Formula & System & Functional & Remark & Result \\
\hline
(101) face of alpha-cristobalite SiO$_{2}$ carrying 4.9 hydroxyls per square nanometre as single silanols & O atom (in H3HfO3; bonded to H and Hf; accepting an H bond from O; one of 3 alike) of the adsorbed product of the step O-HfCl(OH)2* + H2O → O-Hf(OH)3* + HCl (earlier: HfCl4 binds at O-H and loses Cl as HCl, then H2O replaces the grafted group's Cl with OH, releasing HCl (twice)), coverage 0.61 per nm² & PBEsol ΔSCF on r2SCAN+rVV10 geometries & not checked against measurements; the product may have lower forms & O 1s binding energy shift relative to O bonded to 2 H in gas-phase H$_{2}$O -2.14 eV \\
SiO2 on Si(111) & O atom (bonded to 2 Si at 1.61 to 1.64 Å with an angle of 151°; 4.1 Å from the defect's centre; 0.9 Å into the amorphous SiO2 from the interface) at a Si dangling bond (backed by three Si, a centre of the Pb family) (charge +1; 1.2 Å into the Si from the interface) in a stack & r2SCAN ΔSCF on HSE06 geometries & atoms' shifts narrowly missed their lab check; one small model of the interface; a final state kept from drawing electrons into an empty level & O 1s core-level shift with respect to the mean binding energy in the interior of a-SiO$_{2}$ without the defect -0.62 eV \\
HfSiO$_{4}$ on (001) silicon & O atom (bonded to 2 Si at 1.60 Å with an angle of 161°; 6.9 Å into the amorphous HfSiO4 from the interface) in a stack & PBEsol ΔSCF on HSE06 geometries & atoms' shifts narrowly missed their lab check; one small model of the interface & core-level shift (CLS) of O 1s from its mean binding energy at interior sites of the amorphous HfSiO$_{4}$ 0.86 eV; O 1s binding-energy shift in the initial-state approximation, referenced to the mean line inside the amorphous HfSiO$_{4}$ layer 0.14 eV; final-state contribution to the O 1s core-level shift relative to the mean line inside the amorphous HfSiO$_{4}$ 0.72 eV \\
Si(111), with one H on each top Si atom & O atom (in ClMoO2; bonded to Mo; one of 2 alike) of the adsorbed product of the step Si-H* + MoO2Cl2 → Si-MoO2Cl* + HCl, coverage 0.87 per nm² & r2SCAN ΔSCF on r2SCAN+rVV10 geometries & not checked against measurements; the product may have lower forms; less sure, as electrons probably drifted into a level that the hole pulls down & O 1s core-electron binding energy shift (ΔCEBE) relative to O bound to Mo in an isolated MoO$_{2}$Cl$_{2}$ molecule -3.13 eV; O 1s BE shift due to final-state effects, referenced to O bound to Mo in MoO$_{2}$Cl$_{2}$ vapor -2.38 eV \\